Formula	System	Functional	Remark	E_sol (from bixbyite Gd2O3, releasing m-ZrO2) [eV per Gd]
substrate-free ZrO2 film 6 cation layers thick, cut parallel to the (-111) plane of the monoclinic P21/c crystal	2 H2O per face per 44 Å² cell, 2 Gd_Zr and 1 O vacancy, surface-layer dopants	one-shot HSE06 on r2SCAN+rVV10 orbitals and geometries	not checked against measurements	-0.221